[rev-vdW-DF2 on r²SCAN+rVV10 geometries] hydrogenated amorphous SiCN with 21 atomic percent hydrogen (simulated as Si₄₆N₃₂C₂₆H₂₈), one NO molecule, at one cell's lowest site, centred 2.41 Å from the nearest atom of the undisturbed glass, closest contact N to H 2.19 Å (remark: not checked against measurements; the glass is a bond-switching model; the search can miss sites where the gas takes an electron or reacts; for the intact gas, which may also react with the glass): incorporation energy E_inc (free-gas reference, negative means bound) = -0.36 eV
[PBE0-D3(BJ) on r²SCAN+rVV10 geometries] Ta₂O₅ glass, one Ar atom, at one cell's lowest site, centred 3.22 Å from the nearest atom of the undisturbed glass, closest contact Ar to O 3.23 Å (remark: not checked against measurements; a learned potential made the glass): incorporation energy E_inc (free-gas reference, negative means bound) = -0.29 eV
[RPBE on rescaled r²SCAN geometries] RhAl (rhodium aluminide) [Pm-3m], bound O–vacancy pair, with the vacancy on the Al site,, O next to 4 Al and 1 Rh, one Rh atom moved from its own site to a site of Al, including the vacancy's formation, O taken from O2 gas, removed Al referred to the pure element (remark: not checked against measurements): dissolution energy neglecting zero-point vibrations = 2.15 eV, energy of solution corrected for zero-point vibrations using r2SCAN frequencies = 2.17 eV
[r²SCAN+rVV10] amorphous SiBCN (hydrogen content 8 at.%, cell composition Si₂₈B₂₄N₅₄C₈H₁₀), one HF molecule, at one cell's lowest site, centred 2.58 Å from the nearest atom of the undisturbed glass, closest contact H to N 1.60 Å (remark: not checked against measurements; the glass is a bond-switching model; for the intact gas, which may also react with the glass): incorporation energy E_inc (free-gas reference, negative means bound) = -0.88 eV, ZPE correction to the solution energy = 0.06 eV
[r²SCAN+rVV10] organosilicate glass (SiCOH) with 25% of its bridges as Si-CH₂-Si (Si₃₂C₁₆O₄₈H₃₂ model), one triplet O2 molecule, at one cell's lowest site, centred 2.33 Å from the nearest atom of the undisturbed glass, closest contact O to H 2.52 Å (remark: not checked against measurements; the glass is a bond-switching model; the search can miss sites where the gas takes an electron or reacts): incorporation energy E_inc (free-gas reference, negative means bound) = -0.26 eV, ZPE correction to the solution energy = 0.02 eV
[PBEsol on rescaled r²SCAN geometries] Ru₂Al₃ [I4/mmm], bound N–vacancy pair, with the vacancy on the Al site,, the lowest of the inequivalent Al sites, N next to 1 Al and 4 Ru, including the vacancy's formation, N taken from NH3 with release of H2, removed Al referred to the pure element (remark: not checked against measurements): dissolution energy neglecting zero-point vibrations = 3.76 eV, energy of solution corrected for zero-point vibrations using r2SCAN frequencies = 3.34 eV
[PBEsol on r²SCAN geometries] an extra W atom in amorphous NbN, relaxed from the largest voids, mean over sites (remark: not checked against measurements; a learned potential made the glass; the glass settled further at some sites): dissolution energy relative to bulk W = 0.92 eV
[PBEsol on r²SCAN geometries] La atom dissolved interstitially in amorphous AlN, charge +1, Fermi level at mid-gap, mean over cells' lowest sites (remark: not checked against measurements; a learned potential made the glass; the glass settled further in some cells): dissolution energy relative to bulk La = -0.61 eV, solution energy (atomic La reference) = -5.35 eV
[PBE0-D3(BJ) on r²SCAN+rVV10 geometries] OSG network (SiCOH) of composition Si₂₂C₂₂O₃₃H₆₆ with as many CH3 groups as silicon atoms, one CO molecule, at one cell's lowest site, centred 2.7 Å from the nearest atom of the undisturbed glass, closest contact O to H 2.52 Å (remark: not checked against measurements; the glass is a bond-switching model): incorporation energy E_inc (free-gas reference, negative means bound) = -0.25 eV
[r²SCAN+rVV10 on r²SCAN geometries] extra Sb atom in organosilicate glass (SiCOH) whose bridges are one-quarter CH₂, charge 0, mean over cells' lowest sites (remark: not checked against measurements; the glass is a bond-switching model): dissolution energy relative to bulk Sb = 1.92 eV, solution energy (atomic Sb reference) = -0.87 eV
[RPBE on r²SCAN geometries] an extra Tl atom in amorphous Pd78Cu6Si16, relaxed from the largest voids, mean over sites (remark: not checked against measurements; a learned potential made the glass): dissolution energy relative to bulk Tl = 0.38 eV, saddle-point solution energy of the lowest-barrier hop vs. bulk Tl = 1.29 eV
[optB86b-vdW on r²SCAN geometries] Ta₂C (ditantalum carbide) [P-3m1], ruthenium on the tantalum site, rich limits set by the pure elements or spontaneous vacancies, ignoring other compounds (remark: not checked against measurements): Ru impurity formation energy in the Ta-rich limit, referenced to bulk Ru = 1.63 eV, Ru impurity formation energy in the C-rich limit, referenced to bulk Ru = 0.63 eV
[PBEsol on r²SCAN geometries] interstitial Cu solute atom in hydrogenated amorphous silicon carbonitride SiCN:H (21% H), charge 0, mean over cells' lowest sites (remark: not checked against measurements; the glass is a bond-switching model; charge or spin leaves the guest in some cells; the guest binds to a flaw of the glass in some cells; the glass settled further in some cells): dissolution energy relative to bulk Cu = 0.80 eV, solution energy (atomic Cu reference) = -3.27 eV
[PBEsol on r²SCAN geometries] single Tl atom inserted into an amorphous SiN:H network with 20 at.% H, charge +3, Fermi level at mid-gap, mean over cells' lowest sites (remark: not checked against measurements; the glass is a bond-switching model; the guest binds to a flaw of the glass in some cells): dissolution energy relative to bulk Tl = 4.07 eV, solution energy (atomic Tl reference) = 1.68 eV
[RPBE on rescaled r²SCAN geometries] VSi₂ (vanadium disilicide) [P6₂22], bound H–vacancy pair, with the vacancy on the V site,, H next to 1 V and 2 Si, including the vacancy's formation, H taken from H2 gas, removed V referred to the pure element (remark: not checked against measurements): dissolution energy neglecting zero-point vibrations = 3.58 eV, energy of solution corrected for zero-point vibrations using r2SCAN frequencies = 3.64 eV
[r²SCAN+rVV10 on r²SCAN geometries] In atom dissolved interstitially in amorphous Al₃O₃N, charge +1, Fermi level at mid-gap, mean over cells' lowest sites (remark: not checked against measurements; a learned potential made the glass): dissolution energy relative to bulk In = 1.52 eV, solution energy (atomic In reference) = -1.13 eV
[r²SCAN+rVV10 on rescaled r²SCAN geometries] Mo [Im-3m], C trapped at a vacancy, C next to 5 Mo, including the vacancy's formation, C taken from diamond (remark: not checked against measurements): dissolution energy neglecting zero-point vibrations = 2.96 eV
[PBEsol on r²SCAN geometries] Al atom dissolved interstitially in amorphous ZrSiO₄, charge +3, Fermi level at mid-gap, mean over cells' lowest sites (remark: not checked against measurements; a learned potential made the glass): dissolution energy relative to bulk Al = -3.69 eV, solution energy (atomic Al reference) = -7.50 eV
[RPBE on r²SCAN geometries] TiSi₂ (titanium disilicide) [Fddd], zinc on the titanium site, rich limits set by the pure elements or spontaneous vacancies, ignoring other compounds (remark: not checked against measurements): Zn impurity formation energy in the Ti-rich limit, referenced to bulk Zn = 3.43 eV, Zn impurity formation energy in the Si-rich limit, referenced to bulk Zn = 1.89 eV
[RPBE on rescaled r²SCAN geometries] ScAl [Pm-3m], H trapped at a vacancy of Al, H next to 1 Al and 4 Sc, including the vacancy's formation, H taken from H2 gas, removed Al referred to the pure element (remark: not checked against measurements): dissolution energy neglecting zero-point vibrations = 1.06 eV, energy of solution corrected for zero-point vibrations using r2SCAN frequencies = 1.09 eV
[RPBE on rescaled r²SCAN geometries] RuAl [Pm-3m], S trapped at a vacancy of Ru, S next to 7 Ru and 4 Al, one Al atom moved from its own site to a site of Ru, including the vacancy's formation, S taken from H2S with release of H2, removed Ru referred to the pure element (remark: not checked against measurements): dissolution energy neglecting zero-point vibrations = 1.85 eV, energy of solution corrected for zero-point vibrations using r2SCAN frequencies = 1.77 eV
[PBEsol on r²SCAN geometries] Al atom dissolved interstitially in amorphous Si₂N₂O, charge +1, Fermi level at mid-gap, mean over cells' lowest sites (remark: not checked against measurements; a learned potential made the glass; the guest binds to a flaw of the glass in some cells; the glass settled further in some cells; this method may prefer other sites): dissolution energy relative to bulk Al = -0.06 eV, solution energy (atomic Al reference) = -3.87 eV
[RPBE on rescaled r²SCAN geometries] Ru (elemental ruthenium) [P6₃/mmc], vacancy-trapped bromine, Br next to 12 Ru, including the vacancy's formation, Br taken from Br2 gas (remark: not checked against measurements): dissolution energy neglecting zero-point vibrations = 4.13 eV, energy of solution corrected for zero-point vibrations using r2SCAN frequencies = 4.14 eV
[r²SCAN+rVV10 on r²SCAN geometries] an extra Zn atom in amorphous SiOₓ with x = 1.5, charge +1, Fermi level at mid-gap, mean over cells' lowest sites (remark: not checked against measurements; the glass is a bond-switching model): dissolution energy relative to bulk Zn = 2.74 eV, solution energy (atomic Zn reference) = 1.05 eV
[DD-PBE0 on r²SCAN geometries] Cu atom dissolved interstitially in amorphous ZnSnO₃, charge +2, Fermi level at mid-gap, mean over cells' lowest sites (remark: not checked against measurements; a learned potential made the glass): solution energy (atomic Cu reference) = -4.42 eV
[r²SCAN] Ta₂AlC [P6₃/mmc], ruthenium on the tantalum site (remark: not checked against measurements): defect formation energy of dissolved Ru, chemical potentials fixed by bulk Ru and bulk Ta = 1.61 eV
[r²SCAN] Ta₂N (tantalum heminitride) [P-31m], nickel on the nitrogen site, the lowest of the inequivalent sites, rich limits set by the pure elements or spontaneous vacancies, ignoring other compounds (remark: not checked against measurements): Ni impurity formation energy in the Ta-rich limit, referenced to bulk Ni = 2.40 eV, Ni impurity formation energy in the N-rich limit, referenced to bulk Ni = 5.49 eV
[PBE0-D3(BJ) on r²SCAN+rVV10 geometries] densified amorphous SiO2, one N2 molecule, at one cell's lowest site, centred 2.83 Å from the nearest atom of the undisturbed glass, closest contact N to O 2.70 Å (remark: not checked against measurements; the glass is a bond-switching model): incorporation energy E_inc (free-gas reference, negative means bound) = 0.11 eV
[r²SCAN+rVV10 on rescaled r²SCAN geometries] TiC (titanium(IV) carbide) [Fm-3m], boron at an interstitial site, most stable site, B next to 4 C and 4 Ti, B taken from B2H6 with release of H2 (remark: not checked against measurements): dissolution energy neglecting zero-point vibrations = 2.01 eV, energy of solution corrected for zero-point vibrations using r2SCAN frequencies = 1.69 eV
[RPBE on r²SCAN geometries] Al₃Sc (scandium trialuminide) [Pm-3m], molybdenum on the aluminum site, rich limits set by the pure elements or spontaneous vacancies, ignoring other compounds (remark: not checked against measurements): Mo impurity formation energy in the Al-rich limit, referenced to bulk Mo = 0.76 eV, Mo impurity formation energy in the Sc-rich limit, referenced to bulk Mo = 0.18 eV
[r²SCAN+rVV10 on r²SCAN geometries] an extra Ru atom in organosilicate glass (SiCOH) with one methyl group to each Si, charge 0, mean over cells' lowest sites (remark: not checked against measurements; the glass is a bond-switching model): dissolution energy relative to bulk Ru = 4.23 eV, solution energy (atomic Ru reference) = -2.44 eV
[r²SCAN+rVV10 on rescaled r²SCAN geometries] Ni₃Si (trinickel silicide) [Pm-3m], hydrogen at an interstitial site, most stable site, H next to 6 Ni, H taken from H2 gas (remark: not checked against measurements): dissolution energy neglecting zero-point vibrations = -0.15 eV, energy of solution corrected for zero-point vibrations using r2SCAN frequencies = -0.10 eV